* In2Ga3P5 (space group I-4m2), neutral Ga vacancy (site 2 of 2), 30-atom cell, from the pure elements: PET-OMat-S (machine-learned potential) E$_{form}$ 4.23 eV
* TiHf2C2N (space group P3m1), neutral Ti vacancy, 24-atom cell: DFT-r2SCAN N(E) within ~0.4 eV of E$_F$ 0.211 states/eV per atom
* ScHf2Pt2 (space group P4/mbm), neutral Hf-on-Sc antisite, 30-atom cell: DFT-r2SCAN average outward displacement of the defect's nearest neighbors -0.027 angstrom, maximum displacement of a host atom from its unrelaxed position 0.047 angstrom
* YScO$_4$ (space group Cm, monoclinic), (0 1 0)-oriented surface, thickness t = 5.3 Å: HISS (remark: doubtful: it includes the strain energy of another functional's geometry) surface energy per unit area 1.48 J/m2
* Hf$_4$Ru$_7$Ge$_6$ (space group Im$\bar{3}$m, cubic), point defect V$_{\mathrm{Ru}}$[0] (12-fold site), calculated in a cell of 34 atoms: DFT-HSE06 N(E) within ~0.4 eV of E$_F$ 0.350 states/eV per atom
* MgCo (space group Fd$\bar{3}$m, cubic), point defect V$_{\mathrm{Mg}}$[0], calculated in a cell of 24 atoms: DFT (LDA) largest atomic spin magnetic moment 1.418 μ_B
* Pb2ScTaO6 (space group Pmm2), Cl substituting for O (site 3 of 5), 16.7% Cl: PBE0 (remark: doubtful: the moment doesn't fit the electron count, so bands are partly filled on this k-mesh) theoretical E$_{gap}$ (HOMO-LUMO) 0.000 eV, cell spin magnetic moment 0.750 μ_B, largest atomic spin magnetic moment 0.140 μ_B
* MgTi$_5$N$_6$ (space group C2/m, monoclinic), (0 1 0)-oriented surface, thickness t = 4.5 Å: DFT-r2SCAN mean nearest-neighbour (NN) spacing 2.057 angstrom, height difference between the highest and lowest nuclei in the film 2.998 angstrom, shortest interatomic contact 2.017 angstrom
* ordered In$_{0.2}$Al$_{0.8}$As$_{0.4}$Sb$_{0.6}$ (space group Cm, monoclinic): DFT-PBEsol cell volume per atom 27.4 Å³ per atom
* rhombohedral BiFeO3 (space group R3c), V substituting for Bi, 1 in 8: DFT-r2SCAN cell spin magnetic moment 2 μ_B, largest atomic spin magnetic moment 3.872 μ_B
* CaLa$_3$Te$_4$ (space group Cmmm, orthorhombic), point defect V$_{\mathrm{Ca}}$[0], pure-element reservoirs, 32-atom supercell: DFT-HSE06 (remark: doubtful: it includes the strain energy of another functional's geometry) E$_{form}$ 1.30 eV
* ordered Hf$_{0.5}$Ti$_{0.5}$GeO$_4$ (space group Imm2, orthorhombic): SG4 theoretical widest gap in the density of states around E$_F$ 1.601 eV, theoretical E$_{gap}$ (HOMO-LUMO) 1.601 eV
* Ca$_2$Ni$_2$Zn (space group Immm, orthorhombic), (1 0 0)-oriented surface, thickness t = 6.1 Å: rev-vdW-DF2 electron work function 3.47 eV
* V7Sn (space group I4/mmm), (100) surface, 4.3 Å film: DFT-r2SCAN mean nearest-neighbour (NN) spacing 2.306 angstrom, height difference between the highest and lowest nuclei in the film 3.217 angstrom, shortest interatomic contact 2.216 angstrom
* Sn6Ge2Te5Se3 (space group Immm): PET-OMAD-S (machine-learned potential) cell volume per atom 28.0 Å³ per atom
* KLi$_2$Sb (space group Pmmn, orthorhombic): AM05 bulk modulus K 16 GPa